{"compound": "Ga₂FeY₈", "space_group": "C2/m, monoclinic", "system": "(110) surface plane, 14.3 Å thick", "method": "DFT (LDA)", "remark": "doubtful: it includes the strain energy of another functional's geometry", "surface energy γ [J/m^2]": 1.17}
{"compound": "BiAlNi₂Ti₂", "space_group": "I-42d, tetragonal", "system": "(110) surface plane, 6.2 Å thick", "method": "SOGGA", "surface energy γ [J/m^2]": 1.98}
{"compound": "SrTl3", "space_group": "Pm-3m", "system": "(111) surface, 16.9 Å film", "method": "hybrid DFT (HSE06)", "remark": "doubtful: it includes the strain energy of another functional's geometry", "surface energy γ [J/m^2]": 0.40}
{"compound": "HfCu₂S₂Se", "space_group": "C2/m, monoclinic", "system": "(001) surface plane, 13.3 Å thick", "method": "DFT (PBEsol)", "surface energy γ [J/m^2]": 0.45}
{"compound": "InSn3Se4", "space_group": "P4/mmm", "system": "(110) surface, 14.8 Å film", "method": "PET-OMat-S (machine-learned potential)", "surface energy γ [J/m^2]": 0.15}
{"compound": "rutile VO2", "space_group": "P42/mnm", "system": "(101) surface, 7.2 Å film", "method": "DFT (r2SCAN)", "surface energy γ [J/m^2]": 1.05}
{"compound": "MgZr2", "space_group": "C2/m", "system": "(10-11) surface, 13.7 Å film", "method": "DFT (LDA)", "remark": "doubtful: it includes the strain energy of another functional's geometry", "surface energy γ [J/m^2]": 1.41}
{"compound": "PdAg₂F₄", "space_group": "P2₁/c, monoclinic", "system": "(010) surface plane, 8.7 Å thick", "method": "DFT (PBEsol)", "surface energy γ [J/m^2]": 0.38}
{"compound": "Au₄La", "space_group": "I4/mmm, tetragonal", "system": "(001) surface plane, 9.7 Å thick", "method": "optB86b-vdW", "remark": "doubtful: it includes the strain energy of another functional's geometry", "surface energy γ [J/m^2]": 1.03}
{"compound": "Pt₂GdSi₂", "space_group": "P4/nmm, tetragonal", "system": "(100) surface plane, 4.2 Å thick", "method": "BEEF-vdW", "remark": "doubtful: it includes the strain energy of another functional's geometry", "surface energy γ [J/m^2]": 1.35}
{"compound": "CaTi2Ir3", "space_group": "P4/mmm", "system": "(101) surface, 8.7 Å film", "method": "PET-MAD-S 1.6 (machine-learned potential)", "surface energy γ [J/m^2]": 2.41}
{"compound": "CuMgS₂", "space_group": "P3m1, trigonal", "system": "(11-20) surface plane, 7.6 Å thick", "method": "DFT (PBEsol)", "surface energy γ [J/m^2]": 0.49}